Computed values

Rh(CH2CHCH2)3 on the (211) surface of rhodium precovered with 2.2 CH2CHCH2 species per nm², cell cross-section 1.78 nm^2 | RPBE//rev-vdW-DF2 (remark: the same calculation in rev-vdW-DF2 missed its lab check on clean surfaces) | adsorption energy (negative values indicate binding) 1.78 eV
clean monoclinic HfO2(-111) surface, C atom (in C11H10Co2O5; bonded to O and Co; one of 4 alike) of the adsorbed product of the step CCTBA → CO* + C11H10Co2O5* (CCTBA dissociates at its Co-C bond), at a coverage of 0.76/nm² | r2SCAN+rVV10 (remark: the product may have lower forms) | C–O bond length 1.14 Å | C–Co bond length 1.76 Å | height relative to the topmost heavy atom of the surface before adsorption 4.6 Å
amorphous gallium-zinc oxide (2:1 Ga:Zn), O atom (bonded to 3 Ga; 3.76 Å from the defect) at interstitial H (charge +1; as a hydroxyl; nearest metals Ga at 2.4 Å, Zn at 2.5 Å, Zn at 2.6 Å, Ga at 2.7 Å and Ga at 3.0 Å) | DFT-r2SCAN (remark: such values missed their lab check; a learned potential made the glass; includes a lasting rearrangement of the glass) | C_Q(¹⁷O) 4.72 MHz | asymmetry ηQ of the quadrupole coupling tensor 0.82
m-HfO2(001) on a-SiO2, O atom (bonded to 2 Hf at 1.92 to 2.39 Å and 1 Y at 2.23 Å; bonded to the added Y; 0.8 Å into the monoclinic HfO2 from the interface) at Y on Hf's site (charge -1; 0.9 Å into the monoclinic HfO2 from the interface) in a stack | DFT-HSE06 (remark: one small model of the interface) | ground-state O partial charge from intrinsic atomic orbitals -0.77 e
an intermediate of the gas-phase ligand exchange SnCl2 + AlH(CH3)2 → SnHCl + Al(CH3)2Cl, singlet, with both the old and the new bonds | r2SCAN-D4//ωB97X-D3(BJ) (remark: not checked against measurements) | enthalpy change from the free reactants at 298 K -145.9 kJ mol⁻¹
the reaction C2H6* → 2 CH3* on Al-terminated D023-ZrAl3(110) | rev-vdW-DF2 | C–C separation in the transition state of the bond undergoing scission 2.21 Å | transition-state imaginary-mode wavenumber with immobile slab atoms, sign dropped 610 1/cm | transition-state net Bader charge of the adsorbate -0.45 e | zero-point energy correction to the forward activation energy -0.13 eV
wurtzite GaN, substitutional tungsten impurity at the gallium site (W_Ga), defect charge +1, spin moment 2 μB, concentration 1·10²⁰ cm⁻³, neglecting scattering by free electrons and holes | HSE06 (partly with r2SCAN force constants) + T-matrix and Boltzmann transport (remark: the same calculation in r2SCAN missed its lab check on dopants that give free carriers; the defect's scattering is probably a little low; leaves out scattering by the defect's spin or reorientation; from a small supercell, whose images affect the defect strongly) | lattice thermal conductivity perpendicular to the c axis at 300 K 98.6 W/(m·K) | lattice contribution to the thermal conductivity in the c direction at 300 K 91.1 W/(m·K)
InAs (F-43m) with Tl on 1.56% of the In sites (2.8×10²⁰ cm⁻³), periodic array of neutral dopants, at the undoped r2SCAN+rVV10 lattice, no spin-orbit coupling | DFT-r2SCAN (remark: not checked against measurements) | electron–dopant scattering potential (rms matrix element × cell volume) for states 0.45 Å⁻¹ apart and 1.25 eV from the band edge 55 eV Å³
the gas-phase ion-pair formation e⁻ + SiCl3(OtBu) → SiCl3⁻ + OtBu⁺ (rearranged) + e⁻ | CCSD(T)//ωB97X-D3(BJ) (remark: not checked against measurements) | thermodynamic energy threshold E_thr at 0 K 8.22 eV
amorphous In-Ga-Zn-O (In:Ga:Zn = 4:1:1), O atom (bonded to 4 In; 3.19 Å from the defect) at interstitial H (charge -1; as H on metal; nearest metals In at 1.8 Å, In at 3.1 Å, In at 3.4 Å, In at 3.5 Å and In at 3.5 Å) | HSE06 on r2SCAN geometries (remark: such values missed their lab check; a learned potential made the glass; usually not the lowest form at this charge; the sign means little, as η is near 1) | C_Q(¹⁷O) -2.87 MHz
gas-phase dissociative ionization e⁻ + InMe2(NMe2) → InMe2 + NMe2⁺ (rearranged) + 2 e⁻ | r2SCAN-D4//ωB97X-D3(BJ) (remark: not checked against measurements) | thermodynamic energy threshold E_thr at 0 K 8.42 eV
the reaction RhCl(CO)2* → Rh(CO)2* + Cl* on Al/Rh-terminated RhAl(110) precovered with 15.8 Rh per nm², 1.01 nm² cell | rev-vdW-DF2 (remark: this method missed its lab check on clean surfaces' barriers; the clean surface's value is doubtful) | TS energy shift, covered minus clean surface, gas-referenced -0.78 eV
reaction Ti(CH3)2Cp2* + H* → Ti(CH3)Cp2* + CH4* on Si/Ti-terminated C54-TiSi2(131) (axes a < b < c) | rev-vdW-DF2 (remark: this method puts whole depositions too far uphill; an adsorbate's ring lies on the surface, and has nearly left its metal) | energy change of the surface reaction, each species adsorbed on its own -1.56 eV
Ir (Fm-3m), solute Sn on the (111) surface, unreconstructed, with the B step (close-packed, with a triangular microfacet), on the vicinal (332) surface with terraces 12.5 Å wide, one Sn per 8.1 Å of step, with Sn in place of a step-edge Ir atom | DFT-PBEsol | height relative to the unrelaxed step edge 0.21 Å | Δx from the unrelaxed step edge (+x towards the lower terrace) 0.01 Å | shortest Sn-Ir interatomic distance 2.79 Å
t-Hf0.5Zr0.5O2 (101) slab in vacuum (P42/nmc, 6 cation layers), Miller indices for a 3.6 × 3.6 × 5.2 Å cell, alternating Hf and Zr planes, unpassivated, 2 Dy_Hf + 1 V_O per 45 Å² cell, dopants in the subsurface cation layer | LDA on r2SCAN+rVV10 geometries (remark: not checked against measurements) | E_sol per Dy (bixbyite Dy2O3 → monoclinic HfO2) -0.766 eV per Dy | change in E_vac(dopant side) − E_vac(far side) due to doping -1.01 eV
zincblende GaP (F-43m, cubic), pair made of a substitutional silicon impurity at the gallium site and a substitutional silicon impurity at the gallium site (Si_Ga–Si_Ga), charge +1, C2v symmetry, local vibrational mode: the 2nd highest of 6, shared by the defect's Si and Si | DFT-r2SCAN (remark: a nearby empty level may soften the modes too much) | vibrational frequency in the harmonic approximation 450 1/cm | harmonic wavenumber for a supercell of 64 lattice sites with single-k-point sampling 444 1/cm | mode wavenumber in the harmonic approximation when both Si atoms in the defect are ³⁰Si rather than ²⁸Si 442 1/cm